- Cr3SnS8 (space group R-3m): r2SCAN + spin-orbit coupling orbital moments (spins along c, Cr) -0.027 μB, orbital moments (spins along a, Cr) -0.020 μB
- Mn2RuN (space group R3m): r2SCAN + spin-orbit coupling magnetic anisotropy constant 1.13 MJ/m³, magnetic anisotropy energy 0.16 meV per magnetic atom
- tetragonal Ba2YTaO6, Ba on the Y site (Ba_{Y}), in the growth that favours it most: r2SCAN with HSE06 band edges formation energy with Fermi level at valence band top (charge 0) 2.09 eV, formation energy with Fermi level at valence band top (charge -1) 3.20 eV
- ScAuSn (space group P63mc): r²SCAN field gradient Vzz (Au) 3.32 ×10²¹ V/m², field gradient's asymmetry (Au) 0.00
- Y12Co6Ge (space group Im-3): r²SCAN mean spins by Hirshfeld partitioning (Co) 0.80 μB
- HgIr(PO4)2 (space group C2/m): r²SCAN sizes of spin moments (with spin-orbit coupling, Ir) 0.35 μB, net spin moment (with spin-orbit coupling) 0.79 μB per formula unit
- RbKIrF6 (space group P312): r²SCAN calculated band gap with spin-orbit coupling 0.85 eV
- CuPS3 (space group P42/mnm): r2SCAN + spin-orbit coupling (remark: The undoped crystal's own electrons and holes change the coefficient by 10 μV/K or more up to 10¹⁸ per cm³ at 900 K, and the second set's often at heavier doping and lower temperature too. Those values hang on the gap, and on giving electrons and holes the same relaxation time. r2SCAN usually makes a gap too narrow) undoped Seebeck coefficient (a, 600 K) 299 μV/K, undoped Seebeck coefficient (c, 900 K) -154 μV/K
- BaGa4O7 (space group Pmn21), Ni-on-Ga substitution (Ni_{Ga}), site 4b at 0.25 0.19 0.48, in the growth that favours it most: r2SCAN with HSE06 band edges formation energy with Fermi level at valence band top (charge +3) -0.01 eV
- monoclinic ZrO2, Ta-on-Zr substitution (Ta_{Zr}): r2SCAN with HSE06 band edges zero phonon line (hole capture at charge 0) 4.33 eV
- C2/m BiSe2(100) on F-43m InAs(110): r2SCAN+rVV10 with HSE06 band edges valence offset (film less substrate) 0.01 eV, conduction offset (film less substrate) 0.44 eV
- LaNiAuSi2 (space group I-4m2), gold-197 Mössbauer spectra: r²SCAN quadrupole splitting (Au) -0.41 mm/s, field gradient Vzz (Au) -3.87 ×10²¹ V/m², field gradient's asymmetry (Au) 0.00
- Ag2PO3F (space group C2/c), Cd-on-Ag substitution (Cd_{Ag}), site 4a at 0 0 0, in the growth that favours it most: r2SCAN with HSE06 band edges (remark: further charges may be stable) formation energy with Fermi level in mid gap 0.61 eV
- Sc6IrGa5 (space group Cmmm): r²SCAN field gradient Vzz (Ir) 4.98 ×10²¹ V/m², field gradient's asymmetry (Ir) 0.75, quadrupole coupling size (Ir) 98.2 MHz, highest NQR line (Ir) 53.5 MHz
- tetragonal InGaSb2(001) [zincblende (100)] grown on tetragonal Sr2TiO4(001): r2SCAN+rVV10 with HSE06 band edges valence offset (film less substrate) 3.44 eV, conduction offset (film less substrate) -0.01 eV
- LaIrCuGa5 (space group Imm2): r²SCAN quadrupole coupling size (Ir) 77.6 MHz, highest NQR line (Ir) 38.8 MHz
- HgAtF (space group P-1): r2SCAN+rVV10 field gradient Vzz (Hg) -25.9 ×10²¹ V/m², field gradient's asymmetry (Hg) 0.16, quadrupole coupling size (Hg) 242 MHz, highest NQR line (Hg) 122 MHz
- Rh2CoSb (space group I4/mmm): r2SCAN + spin-orbit coupling orbital moments (spins along c, Rh) 0.007 μB
- SrMg3SiN4 (space group I41/a), Eu-on-Sr substitution (Eu_{Sr}), in the growth that favours it most: r2SCAN with HSE06 band edges formation energy with Fermi level at valence band top (charge 0) 0.04 eV
- ZrP5 (space group P21/m): r²SCAN energy above hull 82 meV/atom
- CrNiRuRh (space group Pmmm): r2SCAN + spin-orbit coupling orbital moments (spins along a, Ru) 0.086 μB, orbital moments (spins along a, Rh) 0.054 μB
- HoErAc2O6 (space group P21/c): r²SCAN (remark: 4f levels left out) formation energy with spin-orbit coupling -3.796 eV/atom
- BaWO4 (space group P21/c), electrons: r2SCAN + spin-orbit coupling (remark: The electrons are so heavy that they may hop rather than move in bands, which the calculation assumes) highest power factor over relaxation time (600 K) 3.8 ×10¹⁰ W/(m K² s), highest power factor over relaxation time (900 K) 3.5 ×10¹⁰ W/(m K² s)
- Mg3HgO4 (space group Cmmm), La-on-Hg substitution (La_{Hg}), in equilibrium with the phases into which the crystal would decompose: r2SCAN with HSE06 band edges (remark: further charges may be stable) formation energy with Fermi level at valence band top (charge +1) 0.26 eV